First-principles data

We ran DFT-r2SCAN on C on Si's site with added H near the interface of SiO2 on the polar faces of 4H-SiC (0.8 Å into the 4H-SiC from interface 1, the Si face, (0001), of 4H-SiC against SiO2) (remark: one site in one model; the passivant doesn't stay bonded at the defect; not checked against measurements) and found that its binding energy (positive if bound) relative to interstitial H 7.0 Å into the 4H-SiC (Fermi level at mid-gap of 4H-SiC) is 2.66 eV.